DFT results

According to DFT (r2SCAN), an aluminum-for-silicon substitution (site 2 of 3) in NbSi3C4 (P3m1, No. 156) (substituted fraction x = 1/12) has a substitution energy of 0.18 eV. At the DFT-PBE level, a zinc-for-cobalt substitution in P2-type NaCoO2 (substituted fraction x = 1/8) (remark: doubtful) shows a substitution energy of 0.18 eV. At the DFT-PBEsol level, a tin-for-gallium substitution in ordered In0.5Ga0.5AlO3 (R3, No. 146) (substituted fraction x = 1/4) shows a substitution energy of 2.83 eV. At the DFT-PBE level, a zinc-for-copper substitution in 3R-YCuO2 (substituted fraction x = 1/7) (remark: doubtful: it includes the strain energy of another functional's geometry) shows a substitution energy of 0.88 eV. At the revPBE level, a germanium-for-phosphorus substitution (next to 3 Ag and 6 Ca) in Ca3Ag3P2Bi (P3, No. 143) (substituted fraction x = 1/6) (remark: doubtful: it includes the strain energy of another functional's geometry) shows a substitution energy of 1.24 eV. At the DFT-PBEsol level, a nitrogen-for-sulfur substitution in MnS (R-3m, No. 166) (substituted fraction x = 1/14) shows a substitution energy of 0.88 eV. At the DFT-PBE level, a cadmium-for-gallium substitution in In2GaSbAs2 (P3m1, No. 156) (substituted fraction x = 1/4) shows a substitution energy of 0.75 eV. At the DFT (r2SCAN) level, a scandium-for-titanium substitution (site 1 of 2) in Ti2Si3C5 (P3m1, No. 156) (substituted fraction x = 1/6) shows a substitution energy of 1.59 eV. According to DFT (r2SCAN), an iron-for-nickel substitution (site 5 of 5) in Pt3Ni5Si8 (Pm, No. 6) (substituted fraction x = 1/10) (remark: doubtful: it includes the strain energy of another functional's geometry) has a substitution energy of 0.30 eV. At the PBE+D3(BJ) level, a tantalum-for-niobium substitution in NbMoS4 (P-6m2, No. 187) (substituted fraction x = 1/4) shows a substitution energy of -0.04 eV. According to DFT (LDA), a palladium-for-nickel substitution in RuNi (R-3m, No. 166) (substituted fraction x = 1/16) (remark: doubtful: it includes the strain energy of another functional's geometry) has a substitution energy of 0.14 eV. According to DFT-PBE, Si substituting for As (site 1 of 2) in BaSrPd4As4 (C2/m) (1 in 12) has a substitution energy of -0.05 eV. According to DFT (LDA), a tin-for-arsenic substitution in wurtzite BAs (1-in-18 doping, with -2% equibiaxial strain parallel to (0001)) (remark: doubtful: it includes the strain energy of another functional's geometry) has a substitution energy of 2.23 eV. At the DFT (LDA) level, a phosphorus-for-sulfur substitution (site 1 of 5) in ZnS (Cm, No. 8) (substituted fraction x = 1/15) (remark: doubtful: it includes the strain energy of another functional's geometry) shows a substitution energy of 2.82 eV. According to DFT-PBE, an antimony-for-selenium substitution (site 1 of 3) in HfSnSSe3 (P3m1, No. 156) (substituted fraction x = 1/12) (remark: doubtful: it includes the strain energy of another functional's geometry) has a substitution energy of 2.58 eV. At the MACE-MPA-0+D3(BJ) (machine-learned potential) level, Al substituting for Si (site 2 of 3) in SnGe2Si3N8 (Pm) (1 in 9) shows a substitution energy of 0.10 eV. According to DFT (r2SCAN), a cadmium-for-scandium substitution in a sheet of ScBiSb2Se6 (substituted fraction x = 1/4) has a substitution energy of 3.92 eV. At the DFT-PBEsol level, Cl substituting for O (site 1 of 3) in ZnSe2O5 (Pbcn) (1 in 20) shows a substitution energy of 2.85 eV. According to DFT (LDA), a scandium-for-hafnium substitution in HfSnS4 (P2/m, No. 10) (biaxial strain: +1.5%, strain plane: (100) ({0001} in the hexagonal basis), doping level: 1 in 4) (remark: doubtful: it includes the strain energy of another functional's geometry) has a substitution energy of 0.34 eV. According to rev-vdW-DF2, an aluminum-for-tin substitution in TiSnTe4 (P3m1, No. 156) (substituted fraction x = 1/4) (remark: doubtful: it includes the strain energy of another functional's geometry) has a substitution energy of -0.94 eV. According to DFT-PBE, a silicon-for-arsenic substitution (site 2 of 3) in ordered GaP0.4As0.6 (R3m, No. 160) (substituted fraction x = 1/12) (remark: doubtful: it includes the strain energy of another functional's geometry) has a substitution energy of 1.35 eV. According to DFT-PBE, a vanadium-for-zirconium substitution in Zr2CrB2 (P4/mbm, No. 127) (substituted fraction x = 1/12) (remark: not the ground state) has a substitution energy of 0.22 eV. At the SevenNet-l3i5 (machine-learned potential) level, a chlorine-for-oxygen substitution in MgO (R-3m, No. 166) (1-in-16 doping, with -2.4% equibiaxial strain parallel to (111)) shows a substitution energy of 6.35 eV. At the DFT-PBE level, a cesium-for-barium substitution in double perovskite Ba2NaOsO6 (substituted fraction x = 1/8) (remark: doubtful) shows a substitution energy of 3.02 eV.